First-principles data

formula & case & functional & remark & result \\
\hline
bare TiN(100) & S atom (bonded to H and C, and to Ti of the surface) of intact adsorbed EtSH, coverage 0.86 per nm² & r2SCAN ΔSCF on r2SCAN+rVV10 geometries & its lab check passed, but had no case like this & sulfur 2p3/2 electron binding energy below the Fermi level after calibration against a single experimental peak 164.35 eV \\
clean Si(100)-p(2×2) surface with asymmetric dimers & S atom (bonded to 2 H, and to Si of the surface) of intact adsorbed H2S, coverage 0.85 per nm² & r2SCAN ΔSCF on r2SCAN+rVV10 geometries & its lab check passed, but had no case like this; at best metastable, as a reacted form is lower & E$_{B}$(S 2p3/2) (adsorbate-free surface E$_{vac}$ = 0, calibrated to one experimental line) 169.56 eV \\
amorphous HfO2 with 6.7 OH per nm² & S atom (bonded to H and C, and to Hf of the surface) of intact adsorbed EtSH, coverage 0.84 per nm² & HSE06 ΔSCF on r2SCAN+rVV10 geometries & its lab check passed, but had no case like this; one small patch, and a learned potential made the glass & E$_{B}$(S 2p3/2) (adsorbate-free surface E$_{vac}$ = 0, calibrated to one experimental line) 168.37 eV \\
zinc-blende ZnS(110), with one H2S for each top Zn, a third of them split into SH and H & surface S atom (bonded to 4 Zn; 3.8 Å below the surface's top heavy atom) & PBEsol ΔSCF on r2SCAN+rVV10 geometries & its lab check passed, but had no case like this; the surface is metastable, as it has a lower form & S 2p3/2 CEBE (vs. vacuum, calibrated to one measured line) 166.58 eV; XPS chemical shift of S 2p3/2 from the substrate component 0.11 eV \\
bare amorphous Al2O3 & S atom (in SH; bonded to H, and to Al of the surface) of reacted H2S (split into SH (on Al) and H (on O)), coverage 0.90 per nm² & PBEsol ΔSCF on r2SCAN+rVV10 geometries & its lab check passed, but had no case like this; one small patch, and a learned potential made the glass; other products may be lower & E$_{B}$(S 2p3/2) (adsorbate-free surface E$_{vac}$ = 0, calibrated to one experimental line) 167.70 eV \\
Mo(110), with half a layer of O in threefold hollows (2×1) & S atom (bonded to H and C, and to Mo of the surface; donating an H bond to O) of intact adsorbed MeSH, coverage 0.89 per nm² & r2SCAN ΔSCF on r2SCAN+rVV10 geometries & its lab check passed, but had no case like this; at best metastable, as a reacted form is lower & sulfur 2p3/2 electron binding energy below the Fermi level after calibration against a single experimental peak 163.80 eV \\
Ir(111) (clean surface) & S atom (bonded to 3 Ir of the surface) of adsorbed atomic S, coverage 0.98 per nm² & RPBE ΔSCF on r2SCAN+rVV10 geometries & - & sulfur 2p3/2 electron binding energy below the Fermi level after calibration against a single experimental peak 162.09 eV \\
bare monoclinic ZrO2(-111) & S atom (in SH; bonded to H, and to Zr of the surface) of reacted H2S (split into SH (on Zr) and H (on O)), coverage 0.75 per nm² & r2SCAN ΔSCF on r2SCAN+rVV10 geometries & its lab check passed, but had no case like this; other products may be lower & E$_{B}$(S 2p3/2) (adsorbate-free surface E$_{vac}$ = 0, calibrated to one experimental line) 166.61 eV \\